Calculated properties

Crystal & Space group & Method & Mean atomic volume [Å³/atom] \\
\hline
Cd2Mg2SeTe3 & P3m1 & r2SCAN & 32.7 \\